Calculations on N on C's site next to interstitial O in 4H-SiC [P63mc] (4H polytype, charge -1, Cs symmetry) with r²SCAN (remark: further local modes may be missing) yield an average O–Si bond length over 2 bonds to the defect O of 1.682 Å, an average N–Si bond length over 2 bonds to the defect N of 1.770 Å and a net integrated spin magnetization of 0 Bohr magnetons.
With r²SCAN, we obtain for Oᵢ–As_Si in silicon-I (charge state +1, Cs symmetry) a mean O–Si distance over 2 neighbors of the defect O atom in a 64-site cell with one k-point of 1.614 Å and a net integrated spin magnetization of 0 Bohr magnetons.
With PBEsol at r²SCAN's lattice, we obtain for V_N–O_N in beta-silicon nitride [P6₃/m] (charge state -1, Cs symmetry) an average O–Si bond length over 2 bonds to the defect O of 1.659 Å.